{"formula": "amorphous InGaZnO4", "case": "O atom (bonded to 2 In, 1 Ga and 1 Zn; 3.88 Å from the defect) at an O vacancy holding one H (charge -1; as H on metal; the missing O was bonded to 1 In, 1 Ga and 1 Zn; nearest metals In at 1.6 Å, Ga at 1.7 Å, Zn at 2.5 Å, Zn at 2.7 Å and Ga at 3.7 Å)", "xc": "HSE06 on r2SCAN geometries", "remark": "such values missed their lab check; a learned potential made the glass; metals trap two of the electrons, and in HSE06 such forms are almost never as stable as charge +1", "C_Q (e²qQ/h) of ¹⁷O [MHz]": -3.61}